- Ca3Y2ScPt6 (C2): BEEF-vdW volume 22.4 Å³/atom
- trigonal RbInAsH (P3m1): DFT-r2SCAN volume 26.3 Å³/atom
- tetragonal BaMgTiSe4 (P4/nbm): PET-OMAD-S+D3(BJ) (machine-learned potential) volume 28.5 Å³/atom
- Ba2BeN2 (I4/mmm): r2SCAN+D4 volume 20.3 Å³/atom